| compound | space group | method | remark | net magnetic moment μ [μB/atom] |
|---|---|---|---|---|
| orthorhombic TbMnO3 | - | r²SCAN+U | 4f moments left out | 0.8 |
| Mn5Co2 | C2/m | r²SCAN | - | 0.0 |
| Sn2Te3 | R-3m, No. 166 | optB86b-vdW | - | 0.0 |
| MgMo2O4 | Fd-3m | r²SCAN+U+rVV10 | - | 0.0 |
| ScMoSi | P-62m, No. 189 | r²SCAN | the magnetic order is undecided | 0.2 |
| EuGe2-type CaSi2 | - | r²SCAN | - | 0.0 |
| Bi2In2Se5 | P-3m1, No. 164 | r²SCAN+rVV10 | - | 0.0 |
| Ca2CrO4 | Pna2_1, No. 33 | r²SCAN+U | the magnetic order is undecided | 0.0 |
| scheelite-type KTcO4 | - | r²SCAN | - | 0.0 |
| GeSb4Se7 | P-3m1 | vdW-DF-cx | - | 0.0 |
| VFe3Si2 | C2/m | r²SCAN | - | 0.0 |
| Ti4PbC3 | R-3m, No. 166 | r²SCAN | - | 0.0 |
| Sr2OTe | P4/nmm, No. 129 | r²SCAN | - | 0.0 |
| V3Zn | Cmmm, No. 65 | r²SCAN | the magnetic order is undecided | 0.0 |
| Pt2Bi3Sb | P21 | optB86b-vdW | - | 0.0 |
| CeOs2B2 | Fddd, No. 70 | r²SCAN | the magnetic order is undecided | 0.1 |